| formula | symmetry | theory | K0 [GPa] |
|---|---|---|---|
| TiFeCoGe | F-43m, cubic | PBEsol | 222 |